DFT results

PBEsol predicts that zinc blende ZnO with Cd on 4.17% of the cation sites (stress-free, one quasi-random Zn46Cd2O48 cell) (remark: not checked against measurements) has a lattice parameter a of 4.568 Å.
PBEsol ΔSCF on r²SCAN+rVV10 geometries gives a surface Al atom (bonded to 6 Ru and 3 Al, and to Ti of the adsorbate; 0.1 Å below the adsorbate-free surface's top heavy atom; one of 2 alike) beside reacted TiBr4 (split into Br3Ti (on Al and Ru) and Br (on Ru)) on bare RuAl(110) (coverage 1.00 per nm²) (remark: its lab check passed, but had no case like this; other products may be lower) an EB(Al 2p3/2) − EB(substrate Al 2p3/2) of 0.29 eV.